{"compound": "amorphous SiO2 with 4.1×10¹⁴ OH/cm²", "system": "Mo(CO)6 adsorbed on a full inhibitor layer of (dimethylamino)trimethylsilane (bound by SiMe3(NMe2) + H* → SiC3H9* + C2H7N; 2.8 per nm²), less one molecule per cell,, simulation cell cross-section 1.45 nm²", "method": "r²SCAN+rVV10", "remark": "not checked against measurements; one patch of a glass that a learned potential made; the slab has a lower form", "molecular adsorption energy (negative if bound) [eV]": -0.60}